Simulation summary

[GGA-PBEsol] HfZrCN (I-4m2): density of states within about 0.4 eV of the Fermi level = 0.239 states/eV per atom
[DFT-LDA] orthorhombic Mn2PtNi9 intermetallic (Cmmm), neutral antisite Pt on the Ni sublattice (site 4 of 4), 24-site supercell: density of states within about 0.4 eV of the Fermi level = 1.446 states/eV per atom, spin polarisation near the Fermi level = -5.85 %, net spin moment of the cell = 21.17 μB, largest spin moment on one atom = 3.140 μB